Calculated properties

- reaction Ru(acac)2(CO)* → Ru(acac)(CO)* + acac* on Ru/Si-terminated CsCl-type RuSi(110), acac: acetylacetonate: harmonic transition-state theory on rev-vdW-DF2 (remark: this method missed its lab check on barriers) log10 of the rate constant of the forward reaction in s⁻¹ at 200 °C 9.0, log10 of the rate constant of the forward reaction in s⁻¹ at 300 °C 9.6, log10 of the rate constant of the forward reaction in s⁻¹ at 400 °C 10.1, 300 °C reverse rate constant per site at unit coverages, log10(k/s⁻¹) 6.6
- amorphous In-Ga-Zn oxide (In:Ga:Zn = 5:1:3), O atom (bonded to 2 In, 1 Ga and 1 Zn; 2.85 Å from the defect) at an O vacancy (charge +2; the missing O was bonded to 1 In, 1 Ga and 2 Zn; nearest metals Zn at 2.0 Å, Zn at 2.3 Å, In at 2.6 Å, Ga at 2.9 Å and Ga at 3.2 Å): LAK on r2SCAN geometries (remark: such values missed their lab check; a learned potential made the glass; includes a lasting rearrangement of the glass; the sign means little, as η is near 1) ¹⁷O quadrupolar coupling constant C_Q 2.41 MHz
- amorphous indium gallium zinc oxide with an atomic ratio of In:Ga:Zn = 1:3:2, Zn atom (bonded to 4 O and 1 H; to 5 O without the defect; 1.85 Å from the defect) at an O vacancy holding one H (charge -1; as H on metal; the missing O was bonded to 3 Ga and 1 Zn; nearest metals Ga at 2.0 Å, Ga at 2.2 Å, Ga at 2.4 Å, Zn at 2.4 Å and Ga at 3.0 Å): r²SCAN (remark: such values missed their lab check; a learned potential made the glass; it may ionize in a larger cell; metals trap two of the electrons, and in HSE06 such forms are almost never as stable as charge +1; includes a lasting rearrangement of the glass) electric quadrupole interaction constant C_Q(⁶⁷Zn) 23.2 MHz, electric-field-gradient (EFG) asymmetry η 0.47
- SiMe3(OMe) adsorbed on Si(100)-(2×1), with one Cl on each dimer atom, coverage 0.85 per nm², intact: RPBE-D3//r2SCAN+rVV10 (remark: not checked against measurements) energy of adsorption, negative when adsorption is favorable -0.34 eV
- gaseous Al(SiH3)2, name: bis(silyl)aluminium: binary-encounter-Bethe (BEB) theory on Hartree-Fock orbitals with an ωB97M-V threshold (remark: not checked against measurements) peak value of the total electron ionisation cross-section Q_ion 13.2 Å², electron energy at the peak of the ionisation cross section 53 eV
- amorphous SiO2 with 4.1 OH per nm², band of the Si-O stretch of O bonded to Hf and Si (the lower in wavenumber of 2 such; one mode per cell) at the reacting site after the step O-H* + O-Hf(C5H5)(NMe2)2* → (O)2Hf(C5H5)(NMe2)* + HNMe2 (earlier: HfCp(NMe2)3 binds at O-H and loses NMe2 as HNMe2), 1.5 nm² cell: rev-vdW-DF2 (remark: not checked against measurements; one small patch, and a learned potential made the glass; the product may have lower forms) IR intensity per cell from the dynamic dipole normal to the surface 1.3 km/mol
- adsorbate-free W(110), Ru atom (in C8H10O2Ru; bonded to 6 C, and to W of the surface) of the adsorbed product of the step Ru(dmbd)(CO)3 → Ru(dmbd)(CO)2* + CO* (dmbd = 2,3-dimethylbutadiene), coverage 0.88 per nm²: PBEsol ΔSCF on r2SCAN+rVV10 geometries (remark: not checked against measurements; the product may have lower forms; less sure for a transition metal in a compound) core-level Ru 3d5/2 binding-energy shift (relative to Ru bonded to 7 C in gaseous Ru(dmbd)(CO)3, after adding the adsorbate-free surface's work function) -2.42 eV
- AlN(10-10) fully covered by NH2 on the top Al sites and H on the top N sites, one per site, reaction N-AlMe2* + H → N-AlMe* + CH4 (ligand's removal by a hydrogen atom; following N-H* + AlMe3 → N-AlMe2* + CH4; the grafted Al is bonded to one N and one NH2 of the surface), 0.93 nm² cell: transition-state theory on RPBE//r2SCAN+rVV10 (remark: not checked against measurements) log10(rate/s⁻¹) per free site from the gas at 1 Torr, 100 °C -3.7, log10(rate/s⁻¹) per free site from the gas at 1 Torr, 200 °C -1.7, log10(rate/s⁻¹) per free site from the gas at 1 Torr, 300 °C -0.5, log10(rate/s⁻¹) per free site from the gas at 1 Torr, 400 °C 0.4
- zincblende Ge0.5Si0.5, Ge-site Mn (Mn_Ge), ordered model, neutral, 3 unpaired electrons: GGA-PBEsol (remark: rough, as its electronic state depends on the k-points) on-site spring constant k_min of manganese in the most compliant direction 9.5 eV/Å², on-site force constant of Mn along the intermediate principal axis 9.5 eV/Å², maximum principal value of the onsite force-constant tensor Φii of the manganese atom 11.4 eV/Å²
- a-InGaZnO4 at a low density of 4.75 g/cm³, O atom (neighbours Zn at 1.98 Å (which has 4 O), Zn at 1.99 Å (4 O), Zn at 2.02 Å (4 O), In at 2.07 Å (5 O)), defect-free, quenched sample 5: r2SCAN ΔSCF (remark: not checked against measurements; a learned potential made the glass) O 1s XPS binding energy shift vs. the mean over O atoms in the defect-free film 0.21 eV
- TaHCl + H⁺ + 2e⁻ channel in the electron ionization of gas-phase TaH2Cl: r2SCAN-D4//ωB97X-D3(BJ) (remark: not checked against measurements; a ground state's spin is unsure) thermochemical threshold Eth(0 K) 16.80 eV
- gas-phase dissociative electron attachment e⁻ + GaMe2(StBu) → GaMe(StBu)⁻ + CH3: r2SCAN-D4//ωB97X-D3(BJ) (remark: not checked against measurements) thermochemical threshold Eth(0 K) 1.36 eV
- monoclinic hafnium oxide in P21/c, Hf-site Mg (Mg_Hf), charge -1, spin 1/2, about C1 symmetry, nucleus: Mg with 6 O at 2.02 to 2.25 Å, part of the defect, 2.17 Å from the atom with the most spin: HSE (remark: this charge is never the stable one) ²⁵Mg NQCC 4.78 MHz, EFG asymmetry (Vxx − Vyy)/Vzz 0.14, spin density integrated over the atom's Voronoi cell -0.004 electrons, site-projected net spin of s character (PAW sphere) -0.001 electrons, p contribution to the site's PAW-sphere spin magnetisation -0.001 electrons
- an adlayer of CN on Ni/Si-terminated NiSi(010) (axes b < a < c), 1.16 nm² cell: RPBE//rev-vdW-DF2 (remark: not checked against measurements; the surface itself rearranges) Ē_f per adsorbate (θ = 3.5 nm⁻², zero of energy: CH4(g), NH3(g), H2(g)) 2.64 eV
- gaseous GaMe(NHMe)⁻, singlet, anion of: methyl(methylamido)gallium: ωB97X-D3(BJ) distance between the central Ga atom and a coordinating C atom 2.097 Å, r(Ga-N) 1.931 Å, C–Ga–N valence angle 94 degrees
- cubic indium oxide, In-site Be (Be_In), on the In site with 6 O neighbours at a mean 2.19 Å, net spin 1 μB at charge 0 and 0 μB at charge -1: DD-r2SCAN (remark: the same atoms are lower as another defect) generalized coordinate change ΔQ, charge states 0/-1 3.07 amu^½ Å, largest single-atom relaxation between charge states 0 and -1 0.17 Å
- free pair of neutral magnesium and antimony atoms, lowest electronic state found, relative to the separate atoms: scalar-relativistic LDA (remark: not checked against measurements) potential energy of interaction with the atoms 2 Å apart 1.244 eV, potential energy of interaction with the atoms 2.2 Å apart -0.247 eV, potential energy of interaction with the atoms 2.4 Å apart -0.826 eV, potential energy of interaction with the atoms 2.6 Å apart -0.915 eV
- gas-phase reaction SnCl2(NHMe2) → SnCl2 + HNMe2: a collision-limit estimate on r2SCAN-D4//PBE0-D3(BJ) (remark: not checked against measurements) maximum possible log10 k∞ at 200 °C, k∞ in s⁻¹ 6.0, maximum possible log10 k∞ at 300 °C, k∞ in s⁻¹ 8.1, maximum possible log10 k∞ at 400 °C, k∞ in s⁻¹ 9.7
- the first intermediate in the aqueous cleavage of the Ge-O bond of GeH3-OH by HF, 3 further explicit waters, etchant at 1 mol/L, associative path; at this point: adduct: B3LYP-D4/C-PCM d(Ge–O) for the bond to the leaving group 1.951 Å, Ge–F distance to the incoming group 2.157 Å, angle between the newly formed bond and the leaving-group bond 173 degrees
- barium-doped HfO2, monoclinic P21/c polymorph, 3.12% cation-site substitution, 1.56% of O sites vacant as compensation, clamped to the polar phase's (111) plane at +1% biaxial strain, in its own lowest orientation, one quasi-random Hf31BaO63 cell: r2SCAN+rVV10 average effective coordination number of Ba 6.4, mean bond length around Ba 2.572 Å, average effective coordination number of Hf 6.6, mean bond length around Hf 2.116 Å, average effective coordination number of O 3.3, mean bond length around O 2.114 Å
- reaction B2Cl4(g) + e⁻ → BCl2BCl⁺(g) + Cl(g) + 2e⁻, parent molecule: diboron tetrachloride: B2GP-PLYP-D3(BJ)//ωB97X-D3(BJ) (remark: not checked against measurements) thermochemical threshold Eth(0 K) 12.22 eV
- gaseous Ni(PF3), name: (trifluorophosphine)nickel: r2SCAN-D4//ωB97X-D3(BJ) (remark: not checked against measurements) vertical first electron affinity 0.90 eV, adiabatic electron affinity 1.05 eV, vertical detachment energy of the anion 1.14 eV
- Ti(NH2)I2* dissociation to Ti(NH)I2* + H* on the TiN(100) surface exposing both N and Ti: optB88-vdW//rev-vdW-DF2 (remark: the same calculation in rev-vdW-DF2 missed its lab check) reaction barrier measured from the adsorbed reactant 1.01 eV
- free pair of neutral phosphorus and thallium atoms, lowest electronic state found, relative to the separate atoms: scalar-relativistic MP2 (remark: not checked against measurements) potential energy of interaction with the atoms 0.5 Å apart 1759.7 eV, potential energy of interaction with the atoms 0.6 Å apart 995.5 eV, potential energy of interaction with the atoms 0.7 Å apart 600.5 eV, potential energy of interaction with the atoms 0.8 Å apart 365.9 eV, potential energy of interaction with the atoms 0.9 Å apart 224.4 eV